DFT results

## amorphous Si3N4 substrate covered with NH2 at 4.3 per nm² and NH at 4.3 per nm², etch step (*N)3Si(NH2) + HF(g) + H2O(g) → (*N)2SiF(NH2) + *NH + H2O(g) (HF breaking the Si-N back bond, with H2O as the proton's relay), four-coordinate Si site, Si-N = 1.72/1.75/1.77/1.77 Å in the initial state, 1.77 Å bond dissociates, 1.16 nm² periodic cell
r²SCAN+rVV10 results
remark: its edge-sharing tetrahedra may be unusually reactive; one patch of a glass that a learned potential made; one site of one small amorphous model; the surface is metastable, as it has a lower form
new Si-F bond length in the product: 1.60 angstrom
new N-H bond length in the product: 1.02 angstrom

## aqueous Si–N bond cleavage by HF and H3O⁺ at a SiF-NH corner site of the Si4(NH)6 cage model of silicon nitride (other corners H-terminated), with 3 extra water molecules treated explicitly, 1 mol L⁻¹ preassembled etchant, via an associative pathway
r²SCAN-D4/SMD//B3LYP-D4 results
remark: this method missed its lab check; ωB97M-V's Si-N barriers are far below those from measured etch rates
Gibbs free energy barrier at 25 °C (largest rise from the reactants or any preceding minimum): 10.1 kJ/mol
common logarithm of the transition-state theory (TST) rate per bond per second with 1 molar pre-associated etchant at 25 °C: 11.0

## Pca2₁ Hf0.5Zr0.5O2 with 6.25% Te on the cation sites, stress-free, one Hf15Zr15Te2O64 SQS, most favourable unconstrained ferroelectric reversal path identified in a cell of 32 f.u.
r²SCAN+rVV10 results
cell volume per cation at the saddle point: 33.66 Å3
calculated bandgap energy (at the transition state): 3.6 eV

## silanol-terminated SiO2(101) in the α-cristobalite structure, αOH = 4.9 OH/nm² (single silanols only), reaction O-H* + W(NtBu)2(NMe2)2 → O-W(NtBu)2(NMe2)* + HNMe2 (first ligand exchange), lateral cell area of 1.63 nm²
transition-state theory on r²SCAN+rVV10 results
remark: this method missed its lab check on barriers
log10 of the rate constant in s⁻¹ from the adsorbed state at 100 °C: 11.4
log10 of the rate constant in s⁻¹ from the adsorbed state at 200 °C: 11.7
log10 of the rate constant in s⁻¹ from the adsorbed state at 300 °C: 11.9
log10 of the rate constant in s⁻¹ from the adsorbed state at 400 °C: 12.1

## the reaction Ni(acac)2* → Ni(CH3C(O)CC(CH3)O)(acac)* + H* on Al/Ni-terminated NiAl(110) precovered with 12.2 Al per nm², 1.64 nm² cell, acac: acetylacetonate
rev-vdW-DF2 results
remark: this method missed its lab check on clean surfaces' barriers
Ea,app (from the gas-phase reactant): -1.95 eV

## a stack of amorphous Hf0.5Zr0.5O2 on amorphous SiO2, interface 1
TASK results
remark: one small model of the interface; the same calculation in HSE06 missed its lab check
valence band offset, VBM of amorphous Hf0.5Zr0.5O2 minus VBM of amorphous SiO2: 0.78 eV
CB offset for electrons in a-Hf0.5Zr0.5O2 at the a-SiO2 barrier, EC(a-SiO2) − EC(a-Hf0.5Zr0.5O2): 2.72 eV

## 4H-silicon carbide, titanium dopant on a silicon site (Ti_{Si}), 4H polytype, 0 charge state, Si site with 4 C neighbors at 1.88–1.89 Å
r2SCAN results
remark: such values missed their lab check
initial-state chemical shift of the C 1s binding energy with respect to the defect-free host, averaged over 4 atoms located 2.0 Å from the center of the defect: -0.32 eV
initial-state chemical shift of the Si 2p binding energy with respect to the defect-free host, averaged over 10 atoms located 3.1 Å from the center of the defect: 0.01 eV
initial-state C 1s core-level shift ΔEB with respect to the perfect crystal for the atom at 3.1 Å from the defect centre: 0.17 eV
initial-state chemical shift of the C 1s binding energy with respect to the defect-free host, averaged over 2 atoms located 3.6 Å from the center of the defect: 0.04 eV
initial-state Si 2p core-level shift ΔEB with respect to the perfect crystal for the atom at 5.0 Å from the defect centre: 0.08 eV

## amorphous GaZnO_x (Ga/Zn = 1/5), O atom (bonded to 2 Ga and 1 Zn; 2.86 Å from the defect) at interstitial H (charge -1; as a hydroxyl; nearest metals Zn at 2.2 Å, Ga at 2.3 Å, Zn at 2.5 Å, Zn at 2.6 Å and Zn at 2.7 Å)
LAK on r²SCAN geometries results
remark: such values missed their lab check; a learned potential made the glass; metals trap two of the electrons, and in HSE06 such forms are almost never as stable as charge +1; includes a lasting rearrangement of the glass
C_Q (e²qQ/h) of ¹⁷O: 4.43 MHz

## Si30C10O55H30 model of organosilicate glass (SiCOH) with a methyl-to-silicon ratio of 1:3, reaction Si-CH3 + H2 → Si-H + CH4 of one molecule with one Si-CH3 bond, scission of one 1.83 Å bond chosen for its low-energy product, with 3 O and 1 C around the attacked silicon and 3 H and 1 Si around the leaving carbon, whose other bonds lie 110°, 111° and 112° from it
r²SCAN+rVV10 results
remark: the glass is a bond-switching model
ΔE_ZPE (free gas + empty glass → pre-reactive complex): 0.12 eV
ZPVE correction to the reaction energy (free molecule and guest-free glass as reactants, by-product released to the gas phase): 0.18 eV

## bare Cu2O(111), ligand transfer O* + NbF5 → O-NbF4* + F*, which hands F to a top Cu atom (originally bonded to 1 O), 1.24 nm² cell
r²SCAN+rVV10 results
remark: not checked against measurements; a ligand has nearly transferred in the adsorbed state; a surface atom is also pulled from its site; an electron probably moves on adsorption; its electronic state is in doubt; other bonds change too; the surface has already gained unpaired spins
adsorption energy of the unreacted molecule (negative = exothermic): -1.98 eV

## reaction SiHBrI2(g) + e⁻ → SiHI2⁺(g) + Br⁻(g) + e⁻
B2GP-PLYP-D3(BJ)//ωB97X-D3(BJ) results
remark: not checked against measurements
thermochemical reaction threshold ΔE(0 K): 7.78 eV

## nitrided SiO2 layer on (001)-oriented Si, Si atom (bonded to 1 F at 1.62 Å, 1 N at 1.74 Å and 2 Si at 2.33 to 2.36 Å; bonded to the added F; 1.3 Å into the Si from the interface) at a regular Si-Si bond with added F (charge -1; 1.2 Å into the Si from the interface) in a stack
PBEsol ΔSCF on HSE06 geometries results
remark: atoms' shifts narrowly missed their lab check; one small model of the interface; atoms move off their sites; the frozen core made Si's shifts 12% too large in test molecules
EB(Si 2p, with defect) − EB(Si 2p, same atom without defect): 0.47 eV
initial-state component of the Si 2p CLS vs. the same atom in the defect-free cell: 0.07 eV
final-state (screening) contribution to the Si 2p binding energy shift relative to the same atom in the defect-free structure: 0.40 eV